Calculated properties

When a (010) slab of orthorhombic La2Al3Ge4 [Cmce, orthorhombic] (a half layer of Al termination above Ge) is calculated with DFT (r2SCAN), the surface energy is 0.92 J/m2. When a (102) slab of tetragonal TiNbIr2 [P4/mmm, tetragonal] (Ir termination above TiNb) is calculated with DFT (r2SCAN), the surface energy is 2.19 J/m2. When a (100) slab of triclinic C7H9Cl4Hg2NO [P-1, triclinic] (H2Cl termination above CCl, H, C, C, N and Hg2C3H3) is calculated with r2SCAN+rVV10, the surface energy is 0.18 J/m2. When a (110) slab of orthorhombic strontium manganese trioxide [C2221, orthorhombic] (Sr termination above O) is calculated with r2SCAN+U, the surface energy is 1.04 J/m2. We ran DFT (r2SCAN) on the (101) surface of α-cristobalite GeO2 [P41212] (ending in O over O and Ge) and found that its surface energy is 0.99 J/m2. We ran DFT (r2SCAN) on a (100) slab of monoclinic Ba4Cu2O7 [P21/c, monoclinic] (Ba2O2 termination above Cu2O3) and found that its surface energy is 0.45 J/m2. When the (112) surface of α-FeSO4 [Cmcm] (ending in O over O) is calculated with r2SCAN+U, the surface energy is 0.54 J/m2. When a (110) slab of orthorhombic Ti3TaC4 [Cmmm, orthorhombic] (a half layer of Ti termination above 2 C) is calculated with DFT (r2SCAN), the surface energy is 4.09 J/m2. When a (0001) slab of trigonal Sr5Ta4O15 [P-3c1, trigonal] (Sr termination above 3 O) is calculated with DFT (r2SCAN), the surface energy is 0.83 J/m2. When a (31-2) slab of monoclinic Cu5Zn2Ga2 [C2/m, monoclinic] (Cu5Zn2Ga2 termination above Cu5Zn2Ga2) is calculated with DFT (r2SCAN), the surface energy is 1.23 J/m2. When a (101) slab of tetragonal VAuGa [P4/nmm, tetragonal] (Ga termination above V) is calculated with DFT (r2SCAN), the surface energy is 1.44 J/m2. When a (110) slab of anti-K2NiF4-type Ca4Sb2O (a half layer of Ca termination above Ca2Sb2O) is calculated with r2SCAN+rVV10, the surface energy is 0.91 J/m2. When a (10-10) slab of hexagonal Sr4Nb2O9 [P63/m, hexagonal] (2 Sr (out of Sr2Nb2) termination above 2 O, O, O, 2 Nb (out of Sr2Nb2) and 2 O) is calculated with DFT (r2SCAN), the surface energy is 1.00 J/m2. When a (110) slab of monoclinic wolframite-type cupric tungstate (O termination above O) is calculated with DFT (r2SCAN), the surface energy is 0.65 J/m2. When a (11-1) slab of monoclinic MgB2S4O16 [C2/c, monoclinic] (O termination above O, O, S and MgO) is calculated with DFT (r2SCAN), the surface energy is 0.49 J/m2. When a (110) slab of cubic Pb7SnTe8 [Fm-3m, cubic] (a half layer of Pb4Te4 termination above Pb3SnTe4) is calculated with r2SCAN+rVV10, the surface energy is 0.44 J/m2. We ran r2SCAN+rVV10 on a (001) slab of orthorhombic CuInTeS [I212121, orthorhombic] (a half layer of Te termination above In) and found that its surface energy is 0.57 J/m2. When the (111) surface of Cs2B12H12 [Fm-3] (ending in 3 H over Cs) is calculated with DFT (r2SCAN), the surface energy is 0.08 J/m2. When a (20-1) slab of monoclinic Ce3Al2I2 [C2/m, monoclinic] (I termination above Ce) is calculated with r2SCAN+rVV10, the surface energy is 0.61 J/m2. We ran r2SCAN+rVV10 on a (010) slab of monoclinic Sr2PdSb2 [C2/m, monoclinic] (Sr2PdSb2 termination above Sr2PdSb2) and found that its surface energy is 0.96 J/m2. We ran DFT (r2SCAN) on the (010) surface of CaCu2GaF8 [C2/m] (ending in 2 F over CaCu2GaF4) and found that its surface energy is 0.25 J/m2. We ran r2SCAN+rVV10 on the (101) surface of Ba2Zn [I4/mmm] (ending in Ba over Zn) and found that its surface energy is 0.65 J/m2. We ran DFT (r2SCAN) on the (0001) surface of LaPd2Ga3 [P6/mmm] (ending in half a plane of Ga over LaPd2) and found that its surface energy is 1.48 J/m2. When a (100) slab of antiperovskite Mg3SbN (a half layer of MgSb termination above Mg2N) is calculated with DFT (r2SCAN), the surface energy is 1.23 J/m2.